DFT results

| compound | space group | method | N(E) within ~0.4 eV of EF [states/eV per atom] |
|---|---|---|---|
| TaNb₅N₆ | P6̄2m | DFT-PBE | 0.198 |